When an O vacancy with 2 N in place of 2 O beside it near the interface of orthorhombic Hf0.5Zr0.5O2(100) on amorphous SiO2 (orthorhombic Hf0.5Zr0.5O2 side, distance to interface 1 = 0.3 Å) is calculated with DFT (r2SCAN) (remark: one site in one model; a metastable level in HSE06; the defect moves or rebonds away from this site; includes a wider rearrangement of the stack; the same calculation in HSE06 missed its lab check), the (+2/+1) charge transition level above the VBM of orthorhombic Hf0.5Zr0.5O2 is 0.91 eV and the (+1/0) charge transition level above the VBM of orthorhombic Hf0.5Zr0.5O2 is 0.95 eV.